DFT results

PBE+U predicts that Cr2Rh3NaO8 (space group R3m, #160) has a net magnetization of 0.00 μ_B/atom.

DFT-PBEsol predicts that cobalt(II) oxide (CoO) (space group I-4m2, #119) has a net magnetization of 0.00 μ_B/atom.

DFT-PBEsol predicts that ScMn6Sn6 (space group P6/mmm) (spins ferromagnetic) has a net magnetization of 0.98 μ_B/atom.

hybrid DFT (HSE06) predicts that MoWNb2O8 (space group C2/m, #12) ((100) plane strained biaxially by +2.4%) has a net magnetization of 0.12 μ_B/atom.